Computed values

Calculations on NaLiTiCrSe4 (P2/m) (1 + 1 superlattice) with r²SCAN yield a ΔEf of -1.24 eV/atom.